Formula, Symmetry, System, Method, Result
ordered W0.8Mo0.2Si2, "Immm, #71", -, r2SCAN, N(E) within ~0.4 eV of E_F 0.097 states/eV per atom
Rb2WClBr5, I4mm, "Se substituting for Br (site 1 of 2), 1 in 20", HSE06, N(E) within ~0.4 eV of E_F 0.297 states/eV per atom
Ni2PdCo7, "P3m1, #156", -, WC, N(E) within ~0.4 eV of E_F 0.993 states/eV per atom; spin polarization around the Fermi energy -61.67 %; largest local magnetic moment (spin contribution) 1.773 Bohr magnetons
A15 Cr3Si, -, "substitutional manganese on the chromium site, 1 in 24", PBEsol, N(E) within ~0.4 eV of E_F 0.711 states/eV per atom